First-principles data

Q: What does r2SCAN give for AlHf2N MAX phase?
A: The unscreened free-electron (Drude) plasma energy is 4.44 eV, the minimum Drude plasma frequency over polarization directions is 3.91 eV, the energy of the lowest-lying plasmon is 15.44 eV, the total solar absorptance of an opaque surface is 47 %, the visible light transmittance of a 10 nm film is 27 % and the energy width ΔE of the hyperbolic window is 0.00 eV.

Q: What does r2SCAN give for In3Lu [Pm-3m, cubic]?
A: The unscreened free-electron (Drude) plasma energy is 6.69 eV, the energy of the lowest-lying plasmon is 12.35 eV, the localized surface plasmon resonance quality factor −ε_1/ε_2 at 633 nm is 0.55, the total solar absorptance of an opaque surface is 27 %, the visible light transmittance of a 10 nm film is 16 % and the mean ε2 over 800–2500 nm (interband only, no Drude term) is 42.

Task: estimate the r2SCAN result for Zr4HfN6 [Cmcm, orthorhombic].
Answer: unscreened free-electron (Drude) plasma energy 3.38 eV, minimum Drude plasma frequency over polarization directions 2.02 eV, energy of the lowest-lying plasmon 14.93 eV, total solar absorptance of an opaque surface 58 %, visible light transmittance of a 10 nm film 74 % and energy width ΔE of the hyperbolic window 0.17 eV

Task: estimate the r2SCAN result for RhZr6Ge2 [P-62m, hexagonal].
Answer: unscreened free-electron (Drude) plasma energy 3.23 eV, minimum Drude plasma frequency over polarization directions 2.51 eV, energy of the lowest-lying plasmon 17.07 eV, localized surface plasmon resonance quality factor −ε_1/ε_2 at 633 nm 0.03, total solar absorptance of an opaque surface 42 % and visible light transmittance of a 10 nm film 23 %